Within r²SCAN+rVV10, Tl2PtCl6 [Fm-3m] is found to have a highest phonon frequency ω$_{max}$ of 350 cm^-1, an average phonon wavenumber of 150 cm^-1, a Debye temperature Θ$_D$ based on the mean phonon frequency ⟨ω⟩ of 287 K, a largest phonon band gap of 125 cm^-1, a zero-point vibrational energy of 27.9 meV/atom and a specific heat at constant volume at 298 K of 0.258 J g⁻¹ K⁻¹.

Electron carriers in Ag$_2$GeS$_3$ [Imm2] was studied in r²SCAN with spin–orbit coupling (remark: The undoped crystal's own electrons and holes change the coefficient by 10 μV/K or more up to 10¹⁸ per cm³ at 300 K, up to 10¹⁹ at 600 K and up to 10¹⁹ at 900 K, and the second set's often at heavier doping and lower temperature too. Those values hang on the gap, and on giving electrons and holes the same relaxation time. r2SCAN usually makes a gap too narrow. HSE06 gives these bands a gap of 0.80 eV), where its (S²σ/τ)_max at T = 300 K subject to abs(S) ≥ 100 μV/K equals 1.6 ×10¹⁰ W/(m K² s) and its (S²σ/τ)_max at T = 600 K subject to abs(S) ≥ 100 μV/K equals 25 ×10¹⁰ W/(m K² s).

K$_2$NiAs$_2$ [Cmcm] was studied in r²SCAN+rVV10, where its phonon free energy at 50 K equals 24 meV/atom, its phonon free energy at 100 K equals 19 meV/atom, its phonon free energy at 200 K equals -6 meV/atom, its phonon free energy at 298 K equals -41 meV/atom, its phonon free energy at 600 K equals -195 meV/atom and its phonon free energy at 1000 K equals -457 meV/atom.

Within HSE06 hybrid DFT, electron carriers in SmAgPb [P6$_3$mc] is found to have a highest power factor normalised by the relaxation time at 300 K of 2.0 ×10¹⁰ W/(m K² s), a highest power factor normalised by the relaxation time at 600 K of 7.5 ×10¹⁰ W/(m K² s) and a highest power factor normalised by the relaxation time at 900 K of 13 ×10¹⁰ W/(m K² s).

Within r²SCAN with spin–orbit coupling, electron carriers in Cu$_2$HgSiSeS$_3$ [Cm] (remark: The undoped crystal's own electrons and holes change the coefficient by 10 μV/K or more up to 10¹⁹ per cm³ at 900 K, and the second set's often at heavier doping and lower temperature too. Those values hang on the gap, and on giving electrons and holes the same relaxation time. r2SCAN usually makes a gap too narrow. HSE06 gives these bands a gap of 1.39 eV) is found to have a highest power factor normalised by the relaxation time at 300 K of 5.6 ×10¹⁰ W/(m K² s), a highest power factor normalised by the relaxation time at 600 K of 17 ×10¹⁰ W/(m K² s) and a highest power factor normalised by the relaxation time at 900 K of 31 ×10¹⁰ W/(m K² s).

Ti$_3$C$_2$O [C2/m] was studied in r2SCAN meta-GGA, where its TCR at 300 K equals 0.49 % per K, its electrical resistivity at 77 K equals 0.81 μΩ-cm, its 300 K resistivity of a 8 nm line along the most conductive of the three axes equals 30 μΩ-cm, its current-weighted MFP at 300 K equals 7.1 nm, its Drude relaxation time at 300 K equals 13 fs and its electronic contribution to the thermal conductivity at 300 K (Wiedemann–Franz law) equals 42 W/(m K).

Within PBEsol with spin–orbit coupling, Sc4Bi3Se [Cmmm] is found to have a ħω_max of 29 meV.

kyawthuite (BiSbO4) [C2/c] was studied in r2SCAN meta-GGA, where its phonon free energy at 50 K equals 65 meV/atom, its phonon free energy at 100 K equals 63 meV/atom, its phonon free energy at 200 K equals 53 meV/atom, its phonon free energy at 298 K equals 35 meV/atom, its phonon free energy at 600 K equals -56 meV/atom and its phonon free energy at 1000 K equals -232 meV/atom.